DFT results

| Formula | Space group | System | Method | Remark | Result |
|---|---|---|---|---|---|
| Al2Co3Ge2 | Immm | ε_biax = -0.5% in the (100) plane | DFT-PBEsol | - | lowest optical phonon at the zone centre (negative if imaginary) 114.5 cm⁻¹ |
| CuHSe | P-1 | - | r2SCAN+D3(BJ) | - | lowest optical phonon at the zone centre (negative if imaginary) 87.81 cm⁻¹ |
| Zn6STe5 | C222 | - | Stillinger-Weber (force field) | - | lowest optical phonon at the zone centre (negative if imaginary) 72.42 cm⁻¹ |
| HfGeO4 | P2_12_12 | - | PET-OMat-S (machine-learned potential) | - | lowest optical phonon at the zone centre (negative if imaginary) 104.0 cm⁻¹; mean lattice thermal conductivity at 300 K 5.410 W/(m K); mean lattice thermal conductivity at 300 K with a single isotope of each element 5.441 W/(m K) |
| VAg3S3Se | R3m | - | MACE-MPA-0 (machine-learned potential) | - | lowest optical phonon at the zone centre (negative if imaginary) 14.74 cm⁻¹ |
| NiCoLaAs2 | I-4m2 | - | MACE-MPA-0 (machine-learned potential) | - | lowest optical phonon at the zone centre (negative if imaginary) 33.67 cm⁻¹ |
| NiCaBa | P2_1/m | +2% strain along [100], no Poisson relaxation | DFT-r2SCAN | - | lowest optical phonon at the zone centre (negative if imaginary) 44.85 cm⁻¹ |
| Cr2MnMo3V6 | Cmmm | uniaxial [010] strain of +1.2% | DFT-PBEsol | - | lowest optical phonon at the zone centre (negative if imaginary) 151.3 cm⁻¹ |
| CdCsP | P-6m2 | - | DFT-r2SCAN | - | lowest optical phonon at the zone centre (negative if imaginary) 60.49 cm⁻¹; mean lattice thermal conductivity at 300 K 2.144 W/(m K); lattice thermal conductivity across the c axis at 300 K 2.684 W/(m K); lattice thermal conductivity along the c axis at 300 K 1.065 W/(m K); mean lattice thermal conductivity at 300 K with a single isotope of each element 2.165 W/(m K) |
| K3H2F | P-3m1 | - | DFT-PBEsol | - | lowest optical phonon at the zone centre (negative if imaginary) 73.72 cm⁻¹; mean electronic relative permittivity 2.542; long-wavelength refractive index (mean over directions) 1.594; birefringence (extraordinary less ordinary index) -0.018 |
| FeNb5 | P4/mmm | ε_biax = +1.6% in the (001) plane | DFT-PBEsol | - | lowest optical phonon at the zone centre (negative if imaginary) 58.41 cm⁻¹ |
| Hg7Se6Te | R3m | at 2 gigapascals | Stillinger-Weber (force field) | - | lowest optical phonon at the zone centre (negative if imaginary) 18.10 cm⁻¹ |
| FeGe3Se2Te2 | Cm | - | PET-OMat-S (machine-learned potential) | not the ground state | lowest optical phonon at the zone centre (negative if imaginary) 49.37 cm⁻¹ |
| SrLiNaBr4 | Cm | at 3 gigapascals | DFT-HSE06 | - | lowest optical phonon at the zone centre (negative if imaginary) 34.25 cm⁻¹ |
| AlLuY2O | P4/mmm | - | DFT-r2SCAN | - | lowest optical phonon at the zone centre (negative if imaginary) 117.0 cm⁻¹ |
| PtV5 | Cmmm | - | HSE12s | - | lowest optical phonon at the zone centre (negative if imaginary) 144.6 cm⁻¹ |
| AlBN2 | P-4m2 | ε_biax = -0.75% in the (110) plane | DFT-PBEsol | - | lowest optical phonon at the zone centre (negative if imaginary) 421.8 cm⁻¹; mean lattice thermal conductivity at 300 K 128.5 W/(m K); lattice thermal conductivity across the c axis at 300 K 135.7 W/(m K); lattice thermal conductivity along the c axis at 300 K 114.0 W/(m K); mean lattice thermal conductivity at 300 K with a single isotope of each element 131.6 W/(m K) |
| Zr2OS | P6_3/mmc | - | MACE-MPA-0 (machine-learned potential) | - | lowest optical phonon at the zone centre (negative if imaginary) 64.03 cm⁻¹ |
| HfSi3CGe3 | R3m | - | DFT-r2SCAN | - | lowest optical phonon at the zone centre (negative if imaginary) 55.35 cm⁻¹ |
| V2SrO6 | C2/m | - | DFT-PBEsol | - | lowest optical phonon at the zone centre (negative if imaginary) 75.20 cm⁻¹; mean electronic relative permittivity 3.641; long-wavelength refractive index (mean over directions) 1.908 |
| inverse Heusler SnRuMn2 | F-43m | - | DFT-r2SCAN | - | lowest optical phonon at the zone centre (negative if imaginary) 147.2 cm⁻¹ |
| SnPb | R-3m | - | DFT-r2SCAN | - | lowest optical phonon at the zone centre (negative if imaginary) 20.59 cm⁻¹ |
| ordered In0.5Al0.5Te | R-3m | - | MACE-MPA-0 (machine-learned potential) | - | lowest optical phonon at the zone centre (negative if imaginary) 43.10 cm⁻¹ |
| BP | P-6m2 | -1% uniaxial strain along [1-100] | DFT (LDA) | - | lowest optical phonon at the zone centre (negative if imaginary) 40.40 cm⁻¹ |